Computed values

[r2SCAN meta-GGA] fluorite-type GdH₂: largest site-resolved magnetic moment = 6.93 μ_B, magnetization = 0.00 T, magnitude of the spin polarisation of the Fermi-level density of states = 0.0 %, lowest energy among non-FM spin configurations, referenced to FM = -16 meV per magnetic atom
[r2SCAN meta-GGA] Mn3Pt (space group P-4m2): largest site-resolved magnetic moment = 3.86 μ_B, magnetization = 0.00 T, magnitude of the spin polarisation of the Fermi-level density of states = 0.0 %, lowest energy among non-FM spin configurations, referenced to FM = -234 meV per magnetic atom [experimental value: Mn3Pt (Cu3Au type, Pm-3m): ordered moment = 3 μB (for Mn, 77 K, atomically ordered)]
[r2SCAN meta-GGA] Sc₅Tl₃ (space group I4/mcm, tetragonal): largest site-resolved magnetic moment = 0.04 μ_B, magnetization = 0.02 T, magnitude of the spin polarisation of the Fermi-level density of states = 22 %
[r²SCAN+rVV10] LuBr (space group R3̄m, rhombohedral) (remark: the magnetic order is undecided): largest site-resolved magnetic moment = 0.23 μ_B, magnetization = 0.14 T, magnitude of the spin polarisation of the Fermi-level density of states = 59 %, lowest energy among non-FM spin configurations, referenced to FM = 0.0 meV per magnetic atom
[r2SCAN meta-GGA] Ba₄Ti₅P₂O₉ (space group P4/mmm, tetragonal) (remark: the magnetic order is undecided): largest site-resolved magnetic moment = 0.42 μ_B, magnetization = 0.04 T, magnitude of the spin polarisation of the Fermi-level density of states = 36 %, lowest energy among non-FM spin configurations, referenced to FM = 0.0 meV per magnetic atom
[r²SCAN+rVV10] La2BeN2 (space group I4/mmm): largest site-resolved magnetic moment = 0.01 μ_B, magnetization = 0.02 T, magnitude of the spin polarisation of the Fermi-level density of states = 4 %
[r2SCAN meta-GGA] Gd₃MgH₈ (space group Pm3̄m, cubic): largest site-resolved magnetic moment = 6.94 μ_B, magnetization = 1.89 T, magnitude of the spin polarisation of the Fermi-level density of states = 16 %, lowest energy among non-FM spin configurations, referenced to FM = 22 meV per magnetic atom
[r2SCAN meta-GGA] TaS₂ (space group P6₃/mmc, hexagonal) (remark: the magnetic order is undecided): largest site-resolved magnetic moment = 0.33 μ_B, magnetization = 0.14 T, magnitude of the spin polarisation of the Fermi-level density of states = 55 %, lowest energy among non-FM spin configurations, referenced to FM = 1 meV per magnetic atom
[r2SCAN meta-GGA] Mn₃GaB (space group Pm3̄m, cubic): largest site-resolved magnetic moment = 3.03 μ_B, magnetization = 1.72 T, magnitude of the spin polarisation of the Fermi-level density of states = 16 %, lowest energy among non-FM spin configurations, referenced to FM = 54 meV per magnetic atom
[r²SCAN+U] tetragonal BiCoO₃: largest site-resolved magnetic moment = 2.72 μ_B, magnetization = 0.00 T, lowest energy among non-FM spin configurations, referenced to FM = -142 meV per magnetic atom [experimental value: ordered moment = 2.93 μB (tetragonal, for Co, 300 K)]
[r2SCAN meta-GGA] Ti6AuIn (space group Fm-3m): largest site-resolved magnetic moment = 1.08 μ_B, magnetization = 0.65 T, magnitude of the spin polarisation of the Fermi-level density of states = 60 %, lowest energy among non-FM spin configurations, referenced to FM = 12.6 meV per magnetic atom
[r2SCAN meta-GGA] Ba₄AlSi₃ (space group Pmc2₁, orthorhombic): largest site-resolved magnetic moment = 0.04 μ_B, magnetization = 0.02 T, magnitude of the spin polarisation of the Fermi-level density of states = 20 %
[r2SCAN meta-GGA] CeIrSi₂ (space group Cmcm, orthorhombic): largest site-resolved magnetic moment = 0.66 μ_B, magnetization = 0.00 T, magnitude of the spin polarisation of the Fermi-level density of states = 0.0 %, lowest energy among non-FM spin configurations, referenced to FM = -4.9 meV per magnetic atom
[r2SCAN meta-GGA] UScC₂ (space group R3̄m, rhombohedral): largest site-resolved magnetic moment = 0.82 μ_B, magnetization = 0.00 T, magnitude of the spin polarisation of the Fermi-level density of states = 0.0 %, lowest energy among non-FM spin configurations, referenced to FM = -7.6 meV per magnetic atom
[r2SCAN meta-GGA] NbNi5Ga4 (space group R-3m) (remark: the magnetic order is undecided): largest site-resolved magnetic moment = 0.45 μ_B, magnetization = 0.00 T, magnitude of the spin polarisation of the Fermi-level density of states = 0.0 %, lowest energy among non-FM spin configurations, referenced to FM = -1 meV per magnetic atom
[r2SCAN meta-GGA] Tc₄Fe₂GeSb (space group R3̄m, rhombohedral): largest site-resolved magnetic moment = 2.89 μ_B, magnetization = 0.00 T, magnitude of the spin polarisation of the Fermi-level density of states = 0.0 %, lowest energy among non-FM spin configurations, referenced to FM = -12 meV per magnetic atom